Within DD-PBE0 on HSE06 geometries, Na incorporated on the Ga sublattice in gallium arsenide (GaAs) (charge -1, spin 1/2, about C3v symmetry, nucleus: As with 4 Ga at 2.45 to 2.46 Å, 3.59 Å from the atom with the most spin, mean of 3 alike) is found to have a ⁷⁵As NQCC of 6.53 MHz and a spin density integrated over the atom's Voronoi cell of 0.048 electrons.